DFT results

[DFT (r2SCAN)] Ni8Si2P in C2/m: absorption of a small sphere in water (400 to 700 nm) = 17 μm²/μm³, absorption of a small sphere in water (700 to 1350 nm) = 5.2 μm²/μm³
[DFT (r2SCAN)] Nb2Pd9Bi in P4/mmm: absorption of a small sphere in water (400 to 700 nm) = 9.5 μm²/μm³, absorption of a small sphere in water (700 to 1350 nm) = 3.2 μm²/μm³
[DFT (r2SCAN)] LaYIrGe2 in C2/m: absorption of a small sphere in water (400 to 700 nm) = 16 μm²/μm³, absorption of a small sphere in water (700 to 1350 nm) = 7.0 μm²/μm³
[DFT (r2SCAN)] Lu2Sc3S6 in C2/m: absorption of a small sphere in water (400 to 700 nm) = 15 μm²/μm³, absorption of a small sphere in water (700 to 1350 nm) = 27 μm²/μm³
[DFT (r2SCAN)] Rh3Ir in I4/mmm: absorption of a small sphere in water (400 to 700 nm) = 6.3 μm²/μm³, absorption of a small sphere in water (700 to 1350 nm) = 1.5 μm²/μm³
[DFT (r2SCAN)] Ag4Al5 in C2/m: absorption of a small sphere in water (400 to 700 nm) = 12 μm²/μm³, absorption of a small sphere in water (700 to 1350 nm) = 1.8 μm²/μm³
[DFT (r2SCAN)] Y6Au5 in Immm: absorption of a small sphere in water (400 to 700 nm) = 36 μm²/μm³, absorption of a small sphere in water (700 to 1350 nm) = 5.6 μm²/μm³
[DFT (r2SCAN)] NiInSb in F-43m: absorption of a small sphere in water (400 to 700 nm) = 13 μm²/μm³, absorption of a small sphere in water (700 to 1350 nm) = 4.5 μm²/μm³
[DFT (r2SCAN)] Cu2Au4AlSn in R-3m: absorption of a small sphere in water (400 to 700 nm) = 16 μm²/μm³, absorption of a small sphere in water (700 to 1350 nm) = 3.3 μm²/μm³
[DFT (r2SCAN)] Ca5Cu2Ga in I4/mcm: absorption of a small sphere in water (400 to 700 nm) = 41 μm²/μm³, absorption of a small sphere in water (700 to 1350 nm) = 5.7 μm²/μm³
[DFT (r2SCAN)] LaPtAlN in P4/nmm: absorption of a small sphere in water (400 to 700 nm) = 17 μm²/μm³, absorption of a small sphere in water (700 to 1350 nm) = 15 μm²/μm³
[r²SCAN+rVV10] Ba4IrBr4 in C2/m: absorption of a small sphere in water (400 to 700 nm) = 7.6 μm²/μm³, absorption of a small sphere in water (700 to 1350 nm) = 4.4 μm²/μm³